DFT results

With rev-vdW-DF2, we obtain for the band of the antisymmetric C-H stretch of CH3 bonded to Si (6 modes per cell) at the reacting site before the step O-SiMe3* + MgCp2 → O-Mg(C5H5)* + Si(C5H5)Me3 (earlier: SiMe3(NMe2) binds at O-H and loses NMe2 as HNMe2) on α-cristobalite SiO2(101) with 4.9 single silanols per nm² (1.6 nm² cell) an average length of the bonds undergoing the stretching vibration of 1.103 angstrom.
With optB88-vdW//rev-vdW-DF2, we obtain for the reaction MoH2Cp2* + O* → MoH2(Cp)* + cyclo[CH(O)CHCHCHCH]* on Mo(110) (remark: the same calculation in rev-vdW-DF2 missed its lab check; an adsorbate's ring lies on the surface, and has nearly left its metal) an activation barrier with respect to the separately adsorbed reactants of 2.54 eV.
With r2SCAN ΔSCF on r2SCAN+rVV10 geometries, we obtain for a surface S atom (bonded to 2 H and Zn; donating an H bond to Cl, donating an H bond to S; level with the adsorbate-free surface's top heavy atom) beside reacted HCl (split into Cl (on Zn) and H (on S)) on zinc-blende ZnS(110), with one H2S for each top Zn, a third of them split into SH and H (coverage 0.82 per nm²) (remark: its lab check passed, but had no case like this; the surface is metastable, as it has a lower form; other products may be lower) a S 2p3/2 binding energy (referenced to the vacuum level of the adsorbate-free surface, calibrated to one measured line) of 168.66 eV, a ΔE_B(S 2p3/2) relative to the substrate line of 2.29 eV, an initial-state contribution to the S 2p3/2 core-level shift relative to the substrate peak of 1.30 eV and a final-state contribution to the S 2p3/2 core-level shift relative to the substrate peak of 0.99 eV.
Calculations on Ga-on-Si substitution near the Si3N4/polar Al0.25Ga0.75N interfaces (1.7 Å on the a-Si3N4 side of interface 1, Al0.25Ga0.75N(0001) metal face, site bonded to 4 N atoms) with HISS (remark: one site in one model; involves a charge at which the stack's own anions bond to each other; the same calculation in HSE06 missed its lab check) yield an effective electron correlation energy, U_eff, of the defect in charge state 0 of 0.48 eV.
With harmonic transition-state theory on RPBE//rev-vdW-DF2, we obtain for the reaction Si(CH3)3(OCH(CH2N(CH3)2)(CH3))* → dmap* + Si(CH3)3* on Ni(111) (dmap: 1-dimethylamino-2-propoxide) (remark: the reactant is unbound in this method, so this means little) a decadic logarithm of the forward rate coefficient in s⁻¹ at 200 °C of -11.5, a decadic logarithm of the forward rate coefficient in s⁻¹ at 300 °C of -7.5 and a decadic logarithm of the forward rate coefficient in s⁻¹ at 400 °C of -4.7.
Calculations on an O atom (neighbours Zn at 1.95 Å (which has 4 O), Zn at 1.97 Å (4 O), In at 2.14 Å (5 O), In at 2.28 Å (4 O); 3.15 Å from the defect) at an O vacancy (charge 0; the missing O was bonded to 3 In and 1 Zn; nearest metals In at 2.0 Å, Zn at 2.4 Å, In at 2.5 Å, In at 2.5 Å and In at 3.0 Å) in a-InGaZnO (In:Ga:Zn = 1:3:6) (1 eV broadening, energies calibrated against the measured ZnO peak) with r2SCAN with a full core hole (remark: not checked against measurements; a learned potential made the glass; it may ionize in a larger cell) yield an O K-edge absorption cross section at the 1st of 3 peaks of 0.77 Mb, a cross section at the 2nd of 3 maxima in the O K-edge NEXAFS of 0.95 Mb and an O K-edge XANES peak cross-section (peak 3 of 3) of 0.33 Mb.
With HSE06 (partly with r2SCAN force constants) + T-matrix and Boltzmann transport, we obtain for copper on the zinc site in B4 ZnO (q = +1, S = 2/2, without phonon–carrier scattering, n_def = 1×10²⁰ cm⁻³) (remark: the same calculation in r2SCAN missed its lab check on dopants that give free carriers; the defect's scattering is probably a little low; leaves out scattering by the defect's spin or reorientation; the change in the bonds probably reaches beyond the atoms calculated; from a small supercell, whose images affect the defect strongly; the longest shear waves are probably too slow) an average phonon-defect scattering rate at 0.5 THz of 0.11 ns⁻¹ and an average phonon-defect scattering rate at 1 THz of 1.7 ns⁻¹.
With r2SCAN meta-GGA, we obtain for an O atom (neighbours Ga at 1.84 Å (which has 4 O), Zn at 2.04 Å (5 O), Zn at 2.17 Å (4 O), In at 2.22 Å (4 O); 2.71 Å from the defect) at an O vacancy (charge 0; the missing O was bonded to 2 In and 2 Zn; nearest metals In at 1.6 Å, In at 1.8 Å, Zn at 2.3 Å, Zn at 2.5 Å and Zn at 3.2 Å) in a-InGaZnO (In:Ga:Zn = 3:1:1) (remark: such values missed their lab check; a learned potential made the glass; includes a lasting rearrangement of the glass) a ¹⁷O QCC (C_Q) of -4.79 MHz and an EFG asymmetry parameter η of 0.78.